Simulation summary

crystal, symmetry, case, theory, result
CaLaSe2, P4/mmm, spin-orbit: if heavy, r2SCAN, "phonon-limited resistivity at 300 K along the most conductive direction (r2SCAN, with any spin-orbit correction) 18.81 μΩ cm; ρ_max/ρ_min over directions (r2SCAN, SOC-corrected where applicable) 1.02; r2SCAN Ziman electron-phonon resistivity at 77 K, SOC-corrected where applicable 3.26 μΩ cm; d ln ρe-ph/dT at T = 300 K (r2SCAN, SOC-corrected where applicable) 0.354 % per K; electron transport relaxation time τtr at 300 K (Drude model, r2SCAN, incl. any SOC correction) 14.8 fs; plasma frequency ωp (r²SCAN, with any spin-orbit correction) 4.18 eV"
gamma′-Cu3Al, -, spin-orbit: if heavy, r2SCAN, "phonon-limited resistivity at 300 K along the most conductive direction (r2SCAN, with any spin-orbit correction) 3.48 μΩ cm; ρ_max/ρ_min over directions (r2SCAN, SOC-corrected where applicable) 1.49; r2SCAN Ziman electron-phonon resistivity at 77 K, SOC-corrected where applicable 0.62 μΩ cm; d ln ρe-ph/dT at T = 300 K (r2SCAN, SOC-corrected where applicable) 0.372 % per K; electron transport relaxation time τtr at 300 K (Drude model, r2SCAN, incl. any SOC correction) 16.4 fs; plasma frequency ωp (r²SCAN, with any spin-orbit correction) 8.22 eV"
cubic scandium zinc oxide Sc3Zn3O, Fd-3m, -, r2SCAN, "phonon-limited resistivity at 300 K along the most conductive direction (r2SCAN, with any spin-orbit correction) 109.41 μΩ cm"
tetragonal calcium nickel silicide CaNi2Si2, I4/mmm, spin-orbit: if heavy, r2SCAN, "phonon-limited resistivity at 300 K along the most conductive direction (r2SCAN, with any spin-orbit correction) 12.32 μΩ cm; ρ_max/ρ_min over directions (r2SCAN, SOC-corrected where applicable) 1.10; r2SCAN Ziman electron-phonon resistivity at 77 K, SOC-corrected where applicable 1.73 μΩ cm; d ln ρe-ph/dT at T = 300 K (r2SCAN, SOC-corrected where applicable) 0.382 % per K; electron transport relaxation time τtr at 300 K (Drude model, r2SCAN, incl. any SOC correction) 12.3 fs; plasma frequency ωp (r²SCAN, with any spin-orbit correction) 5.51 eV"
MgSc2AlZr2N6, C2/m, spin-orbit: if heavy, r2SCAN, "phonon-limited resistivity at 300 K along the most conductive direction (r2SCAN, with any spin-orbit correction) 18.00 μΩ cm; ρ_max/ρ_min over directions (r2SCAN, SOC-corrected where applicable) 1.27; r2SCAN Ziman electron-phonon resistivity at 77 K, SOC-corrected where applicable 0.96 μΩ cm; phonon-limited TCR at 300 K 0.494 % per K; electron transport relaxation time τtr at 300 K (Drude model, r2SCAN, incl. any SOC correction) 15.2 fs; plasma frequency ωp (r²SCAN, with any spin-orbit correction) 3.95 eV"
tetragonal As3 Se1 Zr2, P4mm, spin-orbit: if heavy, r2SCAN, "phonon-limited resistivity at 300 K along the most conductive direction (r2SCAN, with any spin-orbit correction) 14.44 μΩ cm; ρ_max/ρ_min over directions (r2SCAN, SOC-corrected where applicable) 16.54; r2SCAN Ziman electron-phonon resistivity at 77 K, SOC-corrected where applicable 3.09 μΩ cm; d ln ρe-ph/dT at T = 300 K (r2SCAN, SOC-corrected where applicable) 0.364 % per K; electron transport relaxation time τtr at 300 K (Drude model, r2SCAN, incl. any SOC correction) 10.1 fs; plasma frequency ωp (r²SCAN, with any spin-orbit correction) 4.81 eV"
hexagonal scandium beryllium silicide ScBeSi, P63/mmc, spin-orbit: if heavy, r2SCAN, "phonon-limited resistivity at 300 K along the most conductive direction (r2SCAN, with any spin-orbit correction) 12.96 μΩ cm; ρ_max/ρ_min over directions (r2SCAN, SOC-corrected where applicable) 1.35; r2SCAN Ziman electron-phonon resistivity at 77 K, SOC-corrected where applicable 0.91 μΩ cm; d ln ρe-ph/dT at T = 300 K (r2SCAN, SOC-corrected where applicable) 0.433 % per K; electron transport relaxation time τtr at 300 K (Drude model, r2SCAN, incl. any SOC correction) 15.3 fs; plasma frequency ωp (r²SCAN, with any spin-orbit correction) 4.75 eV"
rhombohedral C4 O1 Sc1 Zr4, R3m, -, r2SCAN, "phonon-limited resistivity at 300 K along the most conductive direction (r2SCAN, with any spin-orbit correction) 26.82 μΩ cm"
V3PN, Cmcm, spin-orbit: if heavy, r2SCAN, "phonon-limited resistivity at 300 K along the most conductive direction (r2SCAN, with any spin-orbit correction) 52.24 μΩ cm; ρ_max/ρ_min over directions (r2SCAN, SOC-corrected where applicable) 1.81; r2SCAN Ziman electron-phonon resistivity at 77 K, SOC-corrected where applicable 7.63 μΩ cm; d ln ρe-ph/dT at T = 300 K (r2SCAN, SOC-corrected where applicable) 0.394 % per K; electron transport relaxation time τtr at 300 K (Drude model, r2SCAN, incl. any SOC correction) 5.7 fs; plasma frequency ωp (r²SCAN, with any spin-orbit correction) 3.64 eV"
cubic Mg-Cu-Zn compound Mg2Cu3Zn, P4332, -, r2SCAN, "phonon-limited resistivity at 300 K along the most conductive direction (r2SCAN, with any spin-orbit correction) 6.17 μΩ cm"
orthorhombic scandium gallium oxide Sc4GaO, Cmcm, -, r2SCAN, "phonon-limited resistivity at 300 K along the most conductive direction (r2SCAN, with any spin-orbit correction) 78.21 μΩ cm"
Sc2MgTiB4N2, R-3m, -, r2SCAN, "phonon-limited resistivity at 300 K along the most conductive direction (r2SCAN, with any spin-orbit correction) 14.10 μΩ cm"